DFT results

We ran HISS on a normal C-C bond near the interface between SiO2 and the polar faces of 4H-SiC (model 4) (1.1 Å into the 4H-SiC from interface 1, the Si face, (0001), of 4H-SiC against SiO2, total charge 0, reaction: C-C + H2S → C-SH + H-C) (remark: one path at one site in one model; an end point may not be fully relaxed; more than one step, with one saddle converged; not checked against measurements) and found that its apparent reaction barrier measured from the isolated neutral site and gaseous H2S is 4.95 eV.